Calculated properties

| compound | symmetry | functional | TDDFT principal electron energy-loss peak position [eV] |
|---|---|---|---|
| RbAlCl₄ | Fddd, No. 70 | time-dependent LDA | 21.1 |